First-principles data

YLuO3 (R32), +2% biaxial strain in the (11-20) plane by HSE06@PBE → calculated min. direct gap 6.128 eV
GaAl2B2N5 (R3m) by GGA-PBEsol → calculated min. direct gap 3.515 eV
trigonal ordered GaSe₀.₇₅S₀.₂₅ (#156) by r2SCAN+D3(BJ) → calculated min. direct gap 1.458 eV
cubic Ag₂SeBr₆ (#225) by r²SCAN → calculated min. direct gap 1.538 eV
W3MoS5Se3 (Pm), at 8 GPa by GW (G₀W₀@PBE) → calculated min. direct gap 1.421 eV
trigonal TiSnSe₄ (titanium tin selenide) (#156), +1.5% strain applied along the [0001] axis by B3PW91 (remark: doubtful: the step to a band edge, which was taken from another method's bands, may not hold here) → calculated min. direct gap 1.189 eV
stannite-type Ag₂ZnSnS₄, biaxially strained by -1.5% in the (110) plane by GGA-PBE → calculated min. direct gap 0.203 eV
rhombohedral ordered Cd₀.₆Hg₀.₄S₀.₆Se₀.₄ (#160), biaxially strained by -1.5% in the (0001) plane by HSE06+D3(BJ) → calculated min. direct gap 0.612 eV
LiNCO (R3m) by LDA → calculated min. direct gap 4.676 eV
trigonal Cd₅ZnS₃Se₃ (#156), biaxially strained by +1% in the (0001) plane by HSE06@PBE → calculated min. direct gap 1.517 eV
Cs2CuInBr6 (Fm-3m) by HSE → calculated min. direct gap 0.364 eV
GaAs (gallium arsenide) by AM05 (remark: doubtful: the gap is so narrow that the bands may be crossed or inverted) → calculated min. direct gap 0.070 eV [measured: band gap = 1.43 eV (zincblende)]